First-principles data

At the B3LYP-D4/C-PCM level, the first saddle point for oxidation of the Ge-Se bond of GeH₂(OH)-SeGeH₃, a cluster model of GeSe, by H₂O₂ in water (3 further explicit waters, etchant at 1 mol/L, multistep oxidation; at this point: Se-O forms, O-O breaks and 2 H transfers) shows a Ge-Se distance (bond to the leaving group) of 2.414 Å and a magnitude of the imaginary frequency of 452 cm-1.